Simulation summary

[DFT-r2SCAN] KNa2Au3Se3 in #11: enthalpy of formation = -0.76 eV per atom
[r2SCAN+rVV10] strontium silicofluoride (SrSiF6) in #166: shear modulus of elasticity = 37 GPa, elastic modulus = 95 GPa
[HSEsol] AgBeSi3P5 in P1: net magnetization = 0.00 μB/atom
[DFT-PBE] BaPtAl4Si2 in #123: volumetric mass density = 5.29 g/cm3, atomisation energy per atom = 4.36 eV per atom, D(E_F) = 0.26 per eV per atom